Calculated properties

intermetallic Zr4RuRh3 (I4/mmm, No. 139) | r2SCAN | reflectance (450 nm): 41 % | reflectance (550 nm): 42 % | reflectance (633 nm): 50 % | reflectance (650 nm): 51 %
Y8Sb3PTe4 (R-3m, No. 166) | r2SCAN+rVV10 | reflectance (450 nm): 32 % | reflectance (550 nm): 29 % | reflectance (633 nm): 25 % | reflectance (650 nm): 24 %
intermetallic Y2Pd2Ag (P4/mbm, No. 127) | r2SCAN | reflectance (450 nm): 44 % | reflectance (550 nm): 47 % | reflectance (633 nm): 50 % | reflectance (650 nm): 52 %
Cu2Au4Ge (copper gold germanide) (Cmmm, No. 65) | r2SCAN | reflectance (450 nm): 56 % | reflectance (550 nm): 65 % | reflectance (633 nm): 71 % | reflectance (650 nm): 71 %
Ca2PdSi2 (P4/mbm) | r2SCAN | reflectance (450 nm): 59 % | reflectance (550 nm): 51 % | reflectance (633 nm): 47 % | reflectance (650 nm): 47 %
Y2Pt3AuGe4 (yttrium platinum gold germanide) (P-4m2, No. 115) | r2SCAN | reflectance (450 nm): 44 % | reflectance (550 nm): 42 % | reflectance (633 nm): 53 % | reflectance (650 nm): 54 %
intermetallic Zr2Ta3Ir (P63/mmc, No. 194) | r2SCAN | reflectance (450 nm): 52 % | reflectance (550 nm): 60 % | reflectance (633 nm): 62 % | reflectance (650 nm): 63 %
Y3Sc (Imm2) | r2SCAN | reflectance (450 nm): 57 % | reflectance (550 nm): 54 % | reflectance (633 nm): 54 % | reflectance (650 nm): 53 %
Y4GeSiC (Cmcm, No. 63) | r2SCAN | reflectance (450 nm): 40 % | reflectance (550 nm): 47 % | reflectance (633 nm): 46 % | reflectance (650 nm): 46 %
TlCuTe (thallium copper telluride) (P-6m2, No. 187) | r2SCAN+rVV10 | reflectance (450 nm): 53 % | reflectance (550 nm): 43 % | reflectance (633 nm): 38 % | reflectance (650 nm): 37 %
LaPd2BiAs (lanthanum palladium bismuth arsenide) (P4/nmm, No. 129) | r2SCAN | reflectance (450 nm): 46 % | reflectance (550 nm): 49 % | reflectance (633 nm): 46 % | reflectance (650 nm): 45 %
Nb14RhSn (Cmmm) | r2SCAN | reflectance (450 nm): 54 % | reflectance (550 nm): 61 % | reflectance (633 nm): 64 % | reflectance (650 nm): 65 %
dinickel silicide (Ni2Si) (P4/nmm, No. 129) | r2SCAN | reflectance (450 nm): 54 % | reflectance (550 nm): 54 % | reflectance (633 nm): 55 % | reflectance (650 nm): 56 %
AuGaTe2 (Ibam) | r2SCAN+rVV10 | reflectance (450 nm): 41 % | reflectance (550 nm): 38 % | reflectance (633 nm): 37 % | reflectance (650 nm): 37 %
MgW2Rh9 (P4/mmm) | r2SCAN | reflectance (450 nm): 71 % | reflectance (550 nm): 66 % | reflectance (633 nm): 64 % | reflectance (650 nm): 65 %
CaZr4Se8 (calcium zirconium selenide) (R-3m, No. 166) | r2SCAN+rVV10 | reflectance (450 nm): 26 % | reflectance (550 nm): 40 % | reflectance (633 nm): 32 % | reflectance (650 nm): 31 %